Computed values

SnMgO2 (P2_1/m), fixed SnCdO2 cell
functional: r²SCAN+D3(BJ)
calculated E_g^dir: 2.538 eV

ordered CaHf0.5Ti0.5O3 (I4/m), under uniaxial strain of +2.4% in the [100] direction
functional: r2SCAN meta-GGA
calculated E_g^dir: 3.322 eV

C2HgN2Se2 (P2_1/c), under uniaxial strain of -1% in the [010] direction
functional: HSE06+D3
calculated E_g^dir: 3.393 eV
E(ε) − E(0): 0.119 meV per atom
longitudinal stress in uniaxial tension (+) or compression (−): -0.099 GPa

MgZrTe2 (P63/mmc)
functional: r²SCANh
calculated E_g^dir: 0.926 eV

Hf2CN4 (P-3m1), (0001)-plane biaxial strain: +3%
functional: GLLB-SC
calculated E_g^dir: 4.154 eV

ordered Sr0.8Ca0.2Te (R-3m), fixed Ba4CaTe5 cell
functional: HSE06 hybrid DFT
calculated E_g^dir: 3.044 eV

Cu2CdSnSeTe3 (Cm), under uniaxial strain of -3% in the [100] direction
functional: HSE06 hybrid DFT
calculated E_g^dir: 0.539 eV

Mg2OS (Pmmn)
functional: DFT (PBEsol)
calculated E_g^dir: 3.184 eV

Cs2AlGaC4O12 (P-1)
functional: DD-r²SCANH
calculated E_g^dir: 8.406 eV

half-Heusler TiCoSb (F-43m)
functional: GW (G0W0 from PBE)
calculated E_g^dir: 2.084 eV

orthorhombic Bi2S3, (100)-plane biaxial strain: +1.5%
functional: DFT-LDA
calculated E_g^dir: 1.297 eV
experiment: Bi2S3 (Pnma): smallest direct gap 1.7 eV (electrodeposited film)

SrHfP2O8 (P-3m1)
functional: DD-RSH-CAM
calculated E_g^dir: 8.414 eV